Compound & Symmetry & Case & Method & Mean distance to the nearest neighbour [Å] & Shortest distance from S to its first shell of neighbours [Å] & Longest distance from S to its first shell of neighbours [Å] \\
\hline
Au1 Cu3 S2 & R32, No. 155 & [0001] axis strained by +4.5%, remaining dimensions unchanged & r²SCAN & 2.191 & 2.165 & 2.320 \\